Computed values

Formula & Space group & System & Functional & Volume [Å³ per atom] \\
\hline
Hf2Sn2S7Te & Cm & at 6 GPa & rev-vdW-DF2 & 21.9 \\